rock-salt MgS [Fm-3m]
functional: MS2
calculated band gap Eg: 3.4 eV

Nb (niobium metal), at 4 GPa
functional: PBEsol
calculated band gap Eg: 0.0 eV
lab value: Nb (Im-3m) at ambient pressure: band gap 0 eV (a metal, no gap)

gamma titanium aluminide, 1 + 1 superlattice
functional: PBE
calculated band gap Eg: 0.0 eV
lab value: TiAl (phase not stated): band gap 0 eV (metallic, no gap)

ordered Sc0.5In0.5N [P4/mmm]
functional: HSE06
calculated band gap Eg: 1.3 eV